Simulation summary

The reaction HF(g) → HF(surface, split or whole) on (101̄0) face of β-Si₃N₄ (4.5 NH₂ + 4.5 NH per nm²) after adsorption of 0.8 HF per nm² (1.32 nm² cell) was studied in HSE06//r2SCAN+rVV10 (remark: not checked against measurements), where its average ΔE of reaction over the coverage range from zero to the present coverage equals -1.40 eV.
Within r2SCAN on HSE06 geometries, the S–C complex (S_C–Cᵢ) in 4H-SiC in P6₃mc, no. 186 (4H polytype, charge +1, spin 1/2, on the hexagonal site of C, about C1 symmetry, nucleus: C with 4 Si at 1.86 to 1.89 Å, 2.69 Å from the atom with the most spin) is found to have a Voronoi atomic spin population ρ of 0.029 electrons.
Within rev-vdW-DF2, an ordered monolayer of the phosphonic acid C11H26NO3P (R-PO(OH)2 → RPO3H* + ½ H2, R = 11-aminoundecyl) on clean Mo(110) single-crystal surface (4.77 molecules per nm², 1 per cell) (remark: this kind of calculation missed its lab check) is found to have a z_max(molecules) − z_max(uncoated surface), excluding H atoms of 15.8 Å.
The O atom (of those within 4 Å) whose 1s level changes most at an O vacancy holding one H (charge -1; with two electrons trapped on metals) in amorphous 3:2:1 indium-gallium-zinc oxide was studied in r2SCAN meta-GGA (remark: such values missed their lab check; a learned potential made the glass; most sites may ionize in a larger cell; some sites include a lasting rearrangement of the glass; most sites are probably less stable than at charge +1), where its average absolute ¹⁷O quadrupole coupling constant C_Q for 32 sites equals 3.89 MHz, its ¹⁷O C_Q magnitude (min of 32 sites) equals 1.64 MHz, its maximum magnitude of the ¹⁷O quadrupolar coupling constant C_Q over 32 sites equals 6.78 MHz, its site-to-site variation in the absolute ¹⁷O quadrupole coupling constant C_Q (1σ, 32 sites) equals 1.33 MHz, its mean abs(C_Q) of ¹⁷O bonded to 2 In and 1 Ga (8 sites) equals 4.59 MHz and its mean abs(C_Q) of ¹⁷O over 3 sites coordinated by 2 In, 1 Ga and 1 Zn equals 3.12 MHz.
A Zn atom (bonded to 4 O; 3.44 Å from the defect) at an O vacancy with one H 2.6 Å away (charge -1; as H on metal; the missing O was bonded to 4 Zn; the metals nearest to the vacant site are Zn at 1.5 Å, Zn at 1.6 Å, Zn at 1.8 Å, Zn at 2.1 Å and Zn at 3.5 Å) in amorphous Ga-Zn mixed oxide with a molar Ga-to-Zn ratio of 1:2 was studied in r2SCAN meta-GGA (remark: not checked against measurements; a learned potential made the glass; metals trap two of the electrons, and in HSE06 such forms are almost never as stable as charge +1; without the cell's charged background, about 0.2 eV higher per unit of positive charge; with the core hole its sign may differ), where its initial-state contribution to the Zn 1s binding energy shift from the average over Zn atoms in the defect-free film equals 0.16 eV and its defect-induced initial-state shift in the Zn 1s binding energy of the same atom equals -0.10 eV.
An isolated [101̄0] nanowire with a diameter of 0.42 nm, made of Ti in P6₃/mmc, no. 194 (4 atoms per repeat, 300 K, current along the wire) was studied in PBEsol on rescaled r2SCAN geometries (remark: not checked against measurements), where its ballistic conductance G with a rigid -0.2 eV shift of the Fermi level equals 3.02 G₀, its ballistic conductance G with a rigid -0.1 eV shift of the Fermi level equals 3.41 G₀, its ballistic conductance G with a rigid +0.1 eV shift of the Fermi level equals 3.70 G₀ and its ballistic conductance G with a rigid +0.2 eV shift of the Fermi level equals 3.10 G₀.
an extra Cr atom in hydrogenated amorphous silicon nitride (SiN:H) with 20% H (mean over cells' lowest sites) was studied in r2SCAN meta-GGA (remark: not checked against measurements; the glass is a bond-switching model; the guest binds to a flaw of the glass in some cells; inside a band), where its (+3/+2) charge transition level above the VBM equals -0.19 eV.
the reaction cyclo[C(CH2O)CHCHCHCH]* → cyclo[C(CH2)CHCHCHCH]* + O* on Rh(100) was studied in rev-vdW-DF2 (remark: not checked against measurements), where its ΔE_rxn (species adsorbed separately) equals -0.32 eV.
Within TASK, B substituting for C close to the interface of SiO₂ with the polar 4H-SiC surfaces (3.8 Å into the 4H-SiC from interface 1, the Si face, (0001), of 4H-SiC against SiO2) (remark: one site in one model; shallow levels aren't counted) is found to have an equilibrium defect charge at E_F − E_V = 0, referenced to the 4H-SiC valence band of 0.00 e and a most stable charge state when E_F lies at the CBM of 4H-SiC of -1 e.
Within HSE06 hybrid DFT, Bi on Si's site next to a vacancy of Si in diamond cubic Si in Fd-3m (in its lowest form at each charge) (remark: the spin is unsure) is found to have a (+1/0) charge transition level above the VBM of 0.19 eV, a dε(+1/0)/dP, referenced to the VBM of -4 meV/GPa and a ∂(E_CBM − ε(+1/0))/∂P of -14 meV/GPa.
Within rev-vdW-DF2, the reaction AlH3(N(CH3)3)* → AlH2(N(CH3)3)* + H* on Al/Ni-terminated NiAl(110) precovered with 3.7 (Cp) per nm² (1.64 nm² cell) (remark: this method missed its lab check on clean surfaces' barriers; the layer rearranges into a higher form than its reference, and a lower one may exist; the clean surface's cell may differ in width) is found to have a ΔE_a,app (covered − clean), with gas-phase reference states of 0.86 eV.
NH₂(ads) on Ti₅Si₃(0001), mixed Si–Ti termination (1.44 nm² cell) was studied in optB88-vdW//rev-vdW-DF2 (remark: not checked against measurements; the surface itself rearranges; at best metastable in rev-vdW-DF2; the program warned about an electronic state), where its average formation energy per adsorbate at a coverage of 13.9 nm⁻², relative to gas-phase NH₃ and H₂ equals -0.35 eV.